Calculated properties

When Ta₂ZnSn in Pmmm (+1.6% equibiaxial strain in (001), other strain components zero) is calculated with SCAN (remark: doubtful), the mean Fermi velocity is 4.664 10⁵ m/s.
We ran PBE on zirconium nitride (ZrN) in Fm3̄m (with the lattice vectors of NbN) (remark: doubtful) and found that its mean Fermi velocity is 11.12 10⁵ m/s.
When CsCeO₂ in P4/mmm is calculated with LDA, the mean Fermi velocity is 1.116 10⁵ m/s and the largest spin moment on one atom is 0.210 μB.
When fcc ruthenium (at 4 GPa) is calculated with PBE (remark: doubtful), the mean Fermi velocity is 6.769 10⁵ m/s.
We ran MS2 on B2 HfCo (at 12 GPa) (remark: not the ground state) and found that its mean Fermi velocity is 5.782 10⁵ m/s and its spin polarisation near the Fermi level is 60.07 %.
We ran vdW-DF-cx on In2NP in P-6m2 and found that its mean Fermi velocity is 2.328 10⁵ m/s.
We ran PBE on L21 Co₂MnSb and found that its mean Fermi velocity is 4.280 10⁵ m/s and its largest spin moment on one atom is 3.342 μB.
We ran rev-vdW-DF2 on ScAl in Fd3̄m and found that its mean Fermi velocity is 2.870 10⁵ m/s.
We ran WC on ordered MnS₀.₅Se₀.₅ in P3m1 (remark: not the ground state) and found that its mean Fermi velocity is 1.730 10⁵ m/s and its largest spin moment on one atom is 4.247 μB.
We ran PBEsol on ScIn₃ in Pm3̄m (with the lattice vectors of LaIn₃) and found that its mean Fermi velocity is 6.117 10⁵ m/s, its shear modulus (Hill average) is 10.20 GPa, its Young's modulus (Hill average) is 27.13 GPa, its elastic constant C11 is 45.67 GPa, its elastic constant C12 is 17.08 GPa and its elastic constant C44 is 8.11 GPa.
We ran rSCAN on MgSi₃ in P6̄m2 (remark: doubtful) and found that its mean Fermi velocity is 11.44 10⁵ m/s.
We ran LAK on TiNbN₂ in P4/mmm (with the lattice vectors of ZrNbN₂) (remark: doubtful) and found that its mean Fermi velocity is 6.885 10⁵ m/s.
We ran r²SCAN on hexagonal close-packed nickel (remark: doubtful) and found that its mean Fermi velocity is 2.598 10⁵ m/s.
We ran PBEsol on MnFePd in P3m1 (remark: not the ground state) and found that its mean Fermi velocity is 3.141 10⁵ m/s and its largest spin moment on one atom is 3.248 μB.
We ran PBE+SOC on ordered Cd₀.₇₅Zn₀.₂₅ in Pm3̄m (remark: doubtful) and found that its mean Fermi velocity is 12.89 10⁵ m/s.
We ran r2SCAN+rVV10 on AuIn₃ in Immm (with the lattice vectors of CuIn₃) (remark: doubtful) and found that its mean Fermi velocity is 11.63 10⁵ m/s.
We ran r²SCAN on TiPd in R3̄m and found that its mean Fermi velocity is 3.086 10⁵ m/s and its energy relative to the CsCl type structure is 108.5 meV/atom.
We ran PBEsol on Fe₂OS in P6̄m2 (at 10 GPa) (remark: doubtful) and found that its mean Fermi velocity is 2.112 10⁵ m/s.
When MgAl in Fd-3m is calculated with PBEsol, the mean Fermi velocity is 9.978 10⁵ m/s, the Drude plasma energy (mean over directions) is 10.21 eV and the resistivity times mean free path, ρλ (mean over directions) is 6.270 10⁻¹⁶ Ω m².
When AgGa in Pm3̄m is calculated with r²SCAN (remark: doubtful), the mean Fermi velocity is 11.88 10⁵ m/s.
When L12 NaPb₃ is calculated with AM05 (remark: doubtful), the mean Fermi velocity is 5.961 10⁵ m/s.
We ran rSCAN on Mg₃Bi in Pm3̄m (with the lattice vectors of Mg₃Sb) (remark: doubtful) and found that its mean Fermi velocity is 10.14 10⁵ m/s.
We ran PBEsol on Ni3Si in Pm-3m (at 10 GPa) and found that its mean Fermi velocity is 1.723 10⁵ m/s, its Drude plasma energy (mean over directions) is 1.905 eV and its resistivity times mean free path, ρλ (mean over directions) is 23.63 10⁻¹⁶ Ω m².
We ran PBE on TaSi in P63/mmc (at 1.5 GPa) (remark: doubtful) and found that its mean Fermi velocity is 3.828 10⁵ m/s.